First-principles data

At the HSE06 ΔSCF on r²SCAN+rVV10 geometries level, a surface As atom (bonded to 3 Ga, and to Al of the adsorbate; 0.2 Å below the adsorbate-free surface's top heavy atom) beside intact adsorbed AlMe3 on bare GaAs(110) (coverage 0.74 per nm²) (remark: its lab check passed, but had no case like this) shows a core-level As 3d5/2 binding-energy shift (relative to the substrate's own line) of 0.25 eV. At the HSE06 ΔSCF on r²SCAN+rVV10 geometries level, a surface As atom (bonded to H and 3 In; 0.4 Å below the adsorbate-free surface's top heavy atom) beside the adsorbed product of the step NH3 → NH2* + H* (NH3 dissociates at a bond to H) on bare (110) face of InAs (coverage 0.64 × 10¹⁴ cm⁻²) (remark: its lab check passed, but had no case like this; the product may have lower forms) shows a core-level As 3d5/2 binding-energy shift (relative to the substrate's own line) of 0.57 eV. At the r²SCAN ΔSCF on r²SCAN+rVV10 geometries level, a surface As atom (bonded to 2 Ga and In, and to Ga of the adsorbate; 0.4 Å below the adsorbate-free surface's top heavy atom) beside reacted GaMe3 (split into C2H6Ga (on As) and CH3 (on Ga)) on bare (110) face of In₀.₅Ga₀.₅As (coverage 0.69 × 10¹⁴ cm⁻²) (remark: its lab check passed, but had no case like this; the alloy is an ordered stand-in; other products may be lower) shows a core-level As 3d5/2 binding-energy shift (relative to the substrate's own line) of 0.20 eV, an initial-state part of the As 3d5/2 shift (relative to the substrate's own line) of 0.02 eV and a final-state (screening) part of the As 3d5/2 shift (relative to the substrate's own line) of 0.18 eV. At the PBEsol ΔSCF on r²SCAN+rVV10 geometries level, an As atom (bonded to 3 C, and to Cu of the surface) of intact adsorbed AsMe3 on bare (111)-oriented copper surface (coverage 1.14 × 10¹⁴ cm⁻²) (remark: not checked against measurements) shows a core-level As 3d5/2 binding-energy shift (relative to As bonded to 3 C in gaseous AsMe3, after adding the adsorbate-free surface's work function) of -0.41 eV.